Computed values

Calculations on PdCu3 (110) deposited on CdF2 (110) with r2SCAN+rVV10 with HSE06 band edges (remark: this method failed a lab check: a barrier's change between two metals on one substrate) yield a Schottky barrier to the conduction band of 0.63 eV and a Schottky barrier to the valence band of 4.59 eV.
Calculations on a CrBr3 (0001)/SrMg2As2 (0001) junction with r2SCAN+rVV10 yield a work of interfacial separation of 0.38 J/m^2, a shortest nearest-neighbour distance across the interface of 2.73 Å and a dipole potential step across the interface of 1.27 eV.